Calculated properties

GaNiRuMg(110) surface (space group F-43m), 10.5 Å slab by BEEF-vdW (remark: doubtful: it includes the strain energy of another functional's geometry) → surface energy 1.6 J/m2
InZn2La2(100) surface (space group P4/mbm), 14.4 Å slab by r²SCAN+SOC → work function 2.7 eV